Computed values

According to PBEsol, Ni4S5F3 (space group Imm2) has a net moment of 0.25 μB/atom.
According to PBEsol, BFN (space group P4/mmm, tetragonal) (P4/mmm site ordering, fraction of unlike pairs = 67%) has a net moment of 0.43 μB/atom.